{"compound": "gas-phase dissociation CrO2(OEt)2⁻ → CrO2(OEt) + OEt⁻", "method": "ωB97M-V//ωB97X-D3(BJ)", "remark": "not checked against measurements; the double hybrid and the other functionals disagree", "D(0 K) [eV]": 4.04}
{"compound": "gas-phase dissociation SiCpH2⁻ → SiH2⁻ + Cp", "method": "ωB97M-V//ωB97X-D3(BJ)", "remark": "not checked against measurements", "D(0 K) [eV]": 2.59}
{"compound": "gas-phase dissociation Sc(NH2)(NEtMe)2⁺ (rearranged) → Sc(NEtMe)2⁺ (rearranged) + NH2", "method": "ωB97M-V//ωB97X-D3(BJ)", "remark": "not checked against measurements", "D(0 K) [eV]": 2.32}
{"compound": "the gas-phase dissociation NbCl4(OSiMe3)⁺ → NbCl4 + OSiMe3⁺ (rearranged)", "method": "ωB97M-V//ωB97X-D3(BJ)", "remark": "not checked against measurements", "D(0 K) [eV]": 0.44}
{"compound": "gas-phase dissociation Sc(NH2)(NEtMe)2⁻ → Sc(NEtMe)2⁻ + NH2", "method": "ωB97M-V//ωB97X-D3(BJ)", "remark": "not checked against measurements", "D(0 K) [eV]": 3.88}
{"compound": "gas-phase dissociation Mg(OH)(dmap)⁻ → Mg(dmap) + OH⁻", "system": "dmap: 1-dimethylamino-2-propoxo", "method": "ωB97M-V//ωB97X-D3(BJ)", "remark": "not checked against measurements; the ion is at best metastable; a dipole-bound anion wouldn't show in this basis", "D(0 K) [eV]": 3.05}
{"compound": "gas-phase dissociation Si2H5(NiPr2)⁺ → NiPr2⁺ (rearranged) + Si2H5", "system": "parent molecule: (diisopropylamino)disilane", "method": "ωB97M-V//ωB97X-D3(BJ)", "remark": "not checked against measurements", "D(0 K) [eV]": 0.77}
{"compound": "gas-phase dissociation SiEt(NMe2)2⁺ → SiEt(NMe2) + NMe2⁺ (rearranged)", "method": "ωB97M-V//ωB97X-D3(BJ)", "remark": "not checked against measurements", "D(0 K) [eV]": 2.91}
{"compound": "gas-phase dissociation Sc(NMe2)2(OH)⁺ → Sc(NMe2)2⁺ + OH", "method": "ωB97M-V//ωB97X-D3(BJ)", "remark": "not checked against measurements", "D(0 K) [eV]": 3.71}
{"compound": "gas-phase dissociation YH(tBu)2⁺ (rearranged) → Y(tBu)2 + H⁺", "method": "ωB97M-V//ωB97X-D3(BJ)", "remark": "not checked against measurements", "D(0 K) [eV]": 10.12}
{"compound": "gas-phase dissociation LaH(OEt)2⁻ → La(OEt)2 + H⁻", "method": "ωB97M-V//ωB97X-D3(BJ)", "remark": "not checked against measurements", "D(0 K) [eV]": 2.56}
{"compound": "gas-phase dissociation NbF5(PMe3)⁺ (in loosely held pieces) → NbF4(PMe3)⁺ + F", "method": "ωB97M-V//ωB97X-D3(BJ)", "remark": "not checked against measurements", "D(0 K) [eV]": 3.43}
{"compound": "the gas-phase dissociation Mg(SiMe3)2⁻ → Mg(SiMe3) + SiMe3⁻", "method": "ωB97M-V//ωB97X-D3(BJ)", "remark": "not checked against measurements", "D(0 K) [eV]": 1.86}
{"compound": "gas-phase dissociation CoCp(SMe2)⁺ → Co(SMe2)⁺ + Cp", "method": "ωB97M-V//ωB97X-D3(BJ)", "remark": "not checked against measurements", "D(0 K) [eV]": 3.42}
{"compound": "gas-phase dissociation MoCl5(py)⁺ → MoCl5⁺ + pyridine", "system": "py: pyridine", "method": "ωB97M-V//ωB97X-D3(BJ)", "remark": "not checked against measurements; far from the other functionals", "D(0 K) [eV]": 1.85}
{"compound": "gas-phase dissociation La(NMe2)2(OH)⁺ → La(NMe2)(OH)⁺ + NMe2", "method": "ωB97M-V//ωB97X-D3(BJ)", "remark": "not checked against measurements", "D(0 K) [eV]": 1.48}
{"compound": "gas-phase dissociation TiCl4(thf)⁺ → TiCl4⁺ + THF", "system": "thf: tetrahydrofuran", "method": "ωB97M-V//ωB97X-D3(BJ)", "remark": "not checked against measurements", "D(0 K) [eV]": 2.44}
{"compound": "gas-phase dissociation PMe2(tBu)⁺ → PMe(tBu)⁺ + CH3", "method": "ωB97M-V//ωB97X-D3(BJ)", "remark": "not checked against measurements", "D(0 K) [eV]": 2.80}
{"compound": "gas-phase dissociation TiH(vinyl)3⁻ (rearranged) → TiH(vinyl)2⁻ (rearranged) + C2H3", "method": "ωB97M-V//ωB97X-D3(BJ)", "remark": "not checked against measurements; unsure, as CCSD(T) disagrees", "D(0 K) [eV]": 3.20}
{"compound": "the gas-phase dissociation InMe2(NiPr2)⁺ → InMe2 + NiPr2⁺ (rearranged)", "method": "ωB97M-V//ωB97X-D3(BJ)", "remark": "not checked against measurements", "D(0 K) [eV]": 0.66}
{"compound": "gas-phase dissociation ScCl3(py)⁺ → ScCl3 + pyridine⁺", "system": "py: pyridine", "method": "ωB97M-V//ωB97X-D3(BJ)", "remark": "not checked against measurements", "D(0 K) [eV]": 1.09}
{"compound": "gas-phase dissociation NiH(iPr-amd)⁻ → NiH + iPr-amd⁻", "system": "iPr-amd: N,N'-diisopropylacetamidinato", "method": "ωB97M-V//ωB97X-D3(BJ)", "remark": "not checked against measurements", "D(0 K) [eV]": 2.15}